crystal & system & functional & remark & transition level above valence band of amorphous Si3N4 (+1/0) [eV] & transition level above valence band of amorphous Si3N4 (0/-1) [eV] \\
\hline
N vacancy near the interface of SiO2 on Si3N4 (model 2) & site in the amorphous Si₃N₄ film, 2.2 Å off interface 2, CN = 3 (Si) & HISS & one site in one model; a metastable level in HSE06; the same calculation in HSE06 missed its lab check & 3.66 & 3.24 \\